Simulation summary

Compound	Space group	System	Method	Electron affinity (EA) [eV]
Cs2PaF7	C2/c	(001) surface, 10.4 Å film	r2SCAN	3.60
PbRuTeO6	P312, No. 149	(11-20) surface plane, thickness t = 7.9 Å	r2SCAN	5.92
Cd2ZnSe3	P3m1, No. 156	(11-20) surface plane, thickness t = 10.5 Å	PBEsol	4.31
In3PAs2	Imm2, No. 44	(100) surface plane, thickness t = 4.3 Å	WC	3.46
Li2HfBr6	P-31m, No. 162	isolated sheet, number of layers: 2	HSEsol	3.66
sodium aluminum tetrafluoride	Cmcm, No. 63	(110) surface plane, thickness t = 3.5 Å	vdW-DF-cx	1.89
K2NaNbSe4	I-42m, No. 121	(100) surface plane, thickness t = 4.0 Å	HSE06	3.39
wurtzite-derived cadmium germanium nitride	-	(010) surface plane, thickness t = 6.9 Å	HSEsol+SOC	4.23